Simulation summary

As<sub>4</sub>GaIn<sub>4</sub>Sb (I-4, no. 82); hybrid DFT (HSE06); total magnetic moment per atom: 0.00 Bohr magnetons per atom
CsPtGa4Sn2 (P4/mmm); DFT (r2SCAN); total magnetic moment per atom: 0.00 Bohr magnetons per atom
Cd<sub>3</sub>Ti<sub>2</sub>V<sub>2</sub>W (P4/mmm, no. 123); DFT (r2SCAN); total magnetic moment per atom: 0.00 Bohr magnetons per atom
B<sub>3</sub>CoW<sub>3</sub> (Cmcm, no. 63); revTPSS; total magnetic moment per atom: 0.00 Bohr magnetons per atom